Formula, Case, Method, Remark, Magnitude of the difference between its faces' vacuum levels [eV]
T-phase (P42/nmc) ZrO₂ (101) film with 5 layers of metal ions and vacuum on both sides, "orientation given for a 3.6 × 3.6 × 5.2 Å bulk cell, each surface carrying 3 adsorbed HCl per 45 Å²", r2SCAN on r2SCAN+rVV10 geometries, not checked against measurements; sensitive to the arrangement of H, 0.00
T-phase (P42/nmc) HfO₂ (100) film with 8 layers of metal ions and vacuum on both sides, "orientation given for a 3.6 × 3.6 × 5.2 Å bulk cell, each surface carrying 1 adsorbed HF per 37 Å²", PBEsol on r2SCAN+rVV10 geometries, not checked against measurements; it may have no barrier to the lower form; sensitive to the arrangement of H; only metastable, 0.01
"slab model of the monoclinic Hf₀.₅Zr₀.₅O₂ (011) surface (P21/c, free-standing, 8 cation layers)", "alternating Hf/Zr layers, NH substituted for O at 3 site(s) per 38 Å² cell on each side", r2SCAN on r2SCAN+rVV10 geometries, not checked against measurements; sensitive to the arrangement of H, 0.03